MS0 predicts that rhombohedral Pb4Sn3Te7 (R3m) (remark: doubtful: it includes the strain energy of another functional's geometry) has an enthalpy of formation of -0.31 eV/atom.